Simulation summary

crystal	space group	system	method	elastic modulus E in the small-strain limit [GPa]
rhombohedral Sb$_{2}$Te$_{3}$	R$\bar{3}$m	tetradymite structure, stretched along [10$\bar{1}$0] under uniaxial stress	r2SCAN+rVV10	57
CuZn	Pm-3m	in tension along [111], other stresses relaxed	r²SCAN	263
cubic BaF$_{2}$	Fm$\bar{3}$m	CaF2-type, under uniaxial tensile stress along [100]	r²SCAN	65